With LAK + Landauer transport, we obtain for C at the Σ5(001) twist GB in fcc Cu (interstitial solute, 1.56×10¹⁴ atoms/cm²) (remark: the same calculation in r2SCAN missed its lab check on pure metals' clean boundaries; the solute changed the boundary's structure; may not be converged) a ΔRA relative to the clean boundary of 0.095 fΩ m², an area-normalized resistance of 0.251 fΩ m², an average probability of electron reflection of 21.7 % and a Landauer conductance divided by cross-sectional area of 0.8648 ×10¹⁵ S/m². With LAK + Landauer transport, we obtain for Ti at the Σ5(001) twist GB in fcc Rh (taking the place of rhodium atoms, 2.77 solute atoms per square nanometre) (remark: the same calculation in r2SCAN missed its lab check on pure metals' clean boundaries; the solute changed the boundary's structure; may not be converged) a ΔRA relative to the clean boundary of 0.107 fΩ m², an area-normalized resistance of 0.482 fΩ m², an average probability of electron reflection of 53.6 % and a Landauer conductance divided by cross-sectional area of 1.112 ×10¹⁵ S/m². Calculations on S at the symmetric Σ9 (221)[1-10] tilt GB in Ir (fcc) (taking the place of iridium atoms, 2.25 solute atoms per square nanometre) with LAK + Landauer transport (remark: the same calculation in r2SCAN missed its lab check on pure metals' clean boundaries; may not be converged) yield a ΔRA relative to the clean boundary of 0.068 fΩ m², an area-normalized resistance of 0.742 fΩ m², an average probability of electron reflection of 58.9 % and a Landauer conductance divided by cross-sectional area of 0.7933 ×10¹⁵ S/m². Calculations on Co at the Σ7(321)[-111] symmetric tilt GB in bcc W (taking the place of tungsten atoms, 5.32 solute atoms per square nanometre) with PBEsol + Landauer transport (remark: the same calculation in r2SCAN missed its lab check on pure metals' clean boundaries; the solute changed the boundary's structure; what a magnetic solute adds depends strongly on the functional; the functionals differ on the solute's moment; may not be converged; its magnetic state is unsure) yield a ΔRA relative to the clean boundary of 0.38 fΩ m², an area-normalized resistance of 1.48 fΩ m², an average probability of electron reflection of 57.5 % and a Landauer conductance divided by cross-sectional area of 0.3885 ×10¹⁵ S/m². Calculations on the N-decorated Σ3(110) twist GB in bcc-Mo (interstitial solute, 2.37×10¹⁴ atoms/cm²) with PBEsol + Landauer transport (remark: the same calculation in r2SCAN missed its lab check on pure metals' clean boundaries; may not be converged) yield a ΔRA relative to the clean boundary of 0.133 fΩ m², an area-normalized resistance of 0.874 fΩ m², an average probability of electron reflection of 51.1 % and a Landauer conductance divided by cross-sectional area of 0.5851 ×10¹⁵ S/m². Calculations on the Si-doped (10-12)[1-210] symmetric tilt grain boundary in hcp Ru (taking the place of ruthenium atoms, 5.84 solute atoms per square nanometre) with PBEsol + Landauer transport (remark: the same calculation in r2SCAN missed its lab check on pure metals' clean boundaries; may not be converged) yield a ΔRA relative to the clean boundary of 0.019 fΩ m², an area-normalized resistance of 0.563 fΩ m², an average probability of electron reflection of 49.4 % and a Landauer conductance divided by cross-sectional area of 0.8773 ×10¹⁵ S/m². Calculations on Cl substituting for Al at the Σ9 (221)[1-10] symmetric tilt grain boundary in CsCl-type NiAl (4.06 solute atoms per nm²) with PBEsol + Landauer transport (remark: the same calculation in r2SCAN missed its lab check on pure metals' clean boundaries; a lower structure may exist; may not be converged) yield a ΔRA relative to the clean boundary of 0.38 fΩ m², an area-normalized resistance of 1.44 fΩ m², an average probability of electron reflection of 60.5 % and a Landauer conductance divided by cross-sectional area of 0.4202 ×10¹⁵ S/m². With LAK + Landauer transport, we obtain for Mg substituting for Ru at the Σ3 (112)[1-10] symmetric tilt grain boundary in CsCl-type RuAl (number of solute atoms per unit GB area = 1.15 nm⁻²) (remark: the same calculation in r2SCAN missed its lab check on pure metals' clean boundaries; may not be converged) a ΔRA relative to the clean boundary of 0.245 fΩ m², an area-normalized resistance of 0.942 fΩ m², an average probability of electron reflection of 56.2 % and a Landauer conductance divided by cross-sectional area of 0.5969 ×10¹⁵ S/m².